DFT-r2SCAN run on Cd1 Hg1 Se1 Te1 [#156], -3% biaxial strain in the (0001) plane finished: volume = 31.2 Å^3/atom